L12 Pt3Sn, (111) surface, d_slab = 11.6 Å | PBEsol | surface energy: 1.5 J/m²
Ti4IrRh (space group P4/mmm), (101) surface, d_slab = 8.7 Å | PET-OMAD-S (machine-learned potential) | surface energy: 2.4 J/m²
GeSi3C3Sn (space group Amm2), (010) surface, 10.3 Å film | r2SCAN | surface energy: 1.6 J/m²
InScO3 (space group R3m), (11-20) surface, d_slab = 5.1 Å | r2SCAN | surface energy: 1.4 J/m²
ZrNiAuAl (space group P-3m1), (10-10) surface, d_slab = 3.7 Å | HSE06 (remark: doubtful: it includes the strain energy of another functional's geometry) | surface energy: 2.1 J/m²
ScCo2 (space group P63/mmc), (10-10) surface, d_slab = 12.4 Å | PBEsol | surface energy: 2.2 J/m²
Co5Pt6Cu (space group Cmmm), (010) surface, 11.4 Å film | PBEsol | surface energy: 2.6 J/m²
Y3CBi (space group P63/mmc), (10-10) surface, 17.5 Å film | r2SCAN+SOC | surface energy: 0.5 J/m²
Lu2ZrO5 (space group Cmcm), (001) surface, 16.1 Å film | PBEsol | surface energy: 1.4 J/m²
La3Pt2NiZnSn2 (space group Amm2), (110) surface, d_slab = 7.8 Å | PBEsol | surface energy: 1.3 J/m²
Cu2InSn (space group Pmmn), (001) surface, 21.3 Å film | HSE06 (remark: doubtful: it includes the strain energy of another functional's geometry) | surface energy: 0.8 J/m²
TbRu2P2 (space group I4/mmm), (100) surface, 4.0 Å film | PBEsol | surface energy: 2.2 J/m²